Computed values

formula  case  method  remark  ¹⁷O C_Q [MHz]
amorphous InGaZnO4 of low density (5.24 g/cm³)  O atom (bonded to 2 In and 1 Ga; 2.93 Å from the defect) at an O vacancy (charge 0; the missing O was bonded to 2 Ga and 1 Zn; nearest metals Zn at 1.4 Å, Ga at 1.7 Å, Ga at 2.8 Å, Ga at 3.6 Å and In at 3.7 Å)  LAK on r²SCAN geometries  such values missed their lab check; a learned potential made the glass; the sign means little, as η is near 1  -2.93